When an Os dopant on a Mg site (OsMg) in MgO (charge state +3, S = 3/2, approximately Oh symmetry) is calculated with DD-PBE0 on HSE06 geometries, the N↑ − N↓ summed over all Mg atoms is 0.02 electrons, the N↑ − N↓ summed over all O atoms is 0.85 electrons and the N↑ − N↓ summed over all Os atoms is 2.13 electrons.